Calculations on the (010) surface of Ta5Mo3 in C2/m (4.8 Å film) with EAM (force field) yield a surface energy of 2.46 J/m².
Calculations on In2N6Sc3Y in Amm2 with PBEsol yield a calculated widest gap near the Fermi level of 0.754 eV and a calculated gap between filled and empty levels of 0.754 eV.
Calculations on a vanadium-for-Sn substitution in CdO3Sn in Pnma (on 1 of 8 sublattice sites) with r²SCAN+D3(BJ) yield a net spin moment of the cell of 1 μB and a largest spin moment on one atom of 0.871 μB.
Calculations on the In2PdSc(110) surface in C2/m (film thickness 9.0 Å) with r²SCAN yield a calculated band gap of 0.00 eV.
With optB88-vdW, we obtain for a neutral Vac(N) center (site 4 of 6) in AsB5Ga2N6 in Cm (42-atom simulation cell, with respect to the elemental phases) (remark: doubtful: it includes the strain energy of another functional's geometry) a defect formation energy of 2.20 eV.
Calculations on a S(O) center in Bi2Ca4O in I4/mmm (on 1 of 5 sublattice sites) with r²SCAN yield a lattice constant a of 4.808 Å, a lattice constant c of 16.62 Å, a mean distance from the doped site to its 4 nearest neighbours of 2.621 Å and a change in volume per atom of 3.746 %.
With r²SCAN, we obtain for MnFeGe in P31m a lattice constant a of 6.553 Å and a lattice constant c of 3.172 Å.
With r²SCAN+SOC, we obtain for AgIrMo5Ti in Pmm2 a density of states within about 0.4 eV of the Fermi level of 0.925 states/eV per atom.